Computed values

[r²SCAN] amorphous In-Ga-Zn-O (In:Ga:Zn = 3:2:1), Ga atom (bonded to 4 O; 3.12 Å from the defect) at interstitial H (charge -1; as H on metal; nearest metals Zn at 1.7 Å, Zn at 1.8 Å, Ga at 3.1 Å, Zn at 3.1 Å and Ga at 3.2 Å) (remark: not checked against measurements; a learned potential made the glass; usually not the lowest form at this charge; without the cell's charged background, about 0.2 eV higher per unit of positive charge; with the core hole its sign may differ): Ga 1s binding energy shift in the initial-state approximation, relative to the Ga mean in the pristine film = -0.04 eV, initial-state chemical shift of the Ga 1s XPS binding energy from the same atom's defect-free value = -0.01 eV
[r²SCAN] indium gallium oxide (amorphous, 1 In per 1 Ga), Ga atom (bonded to 4 O; 2.70 Å from the defect) at an O vacancy holding two H (charge 0; as two H on metals; the missing O was bonded to 2 In and 1 Ga; nearest metals Ga at 1.7 Å, In at 2.2 Å, In at 2.2 Å, In at 3.6 Å and Ga at 3.7 Å) (remark: not checked against measurements; a learned potential made the glass; with the core hole its sign may differ): Ga 1s binding energy shift in the initial-state approximation, relative to the Ga mean in the pristine film = 0.17 eV, initial-state chemical shift of the Ga 1s XPS binding energy from the same atom's defect-free value = -0.01 eV